First-principles data

We ran DFT-LDA on a neutral O vacancy (next to 4 Cd and 2 Zn) in tetragonal ordered Cd0.5Zn0.5O (P4/mmm) (32-atom cell) (remark: doubtful: the average over energy may be far from the value at the Fermi level itself, and can even change the other way) and found that its average DOS within approximately ±0.4 eV of the Fermi level is 0.033 states/eV per atom.

When Ta at the Hf position (site 1 of 2) in rhombohedral Hf4NbN5 (hafnium niobium nitride) (R-3m) (25% Ta) is calculated with DFT (PBEsol), the average DOS within approximately ±0.4 eV of the Fermi level is 0.313 states/eV per atom.